Simulation summary

Calculations on NaLiBe2Sb2 (P-3m1) with PBEsol yield a static ε_r of 16.1.
Calculations on SrAlF6 (Fm-3m) (+2.4% biaxial strain in the (001) plane) with PET-MAD-S 1.6 (machine-learned potential) (remark: without LO-TO splitting) yield an ω_max(Γ) of 608 cm^-1.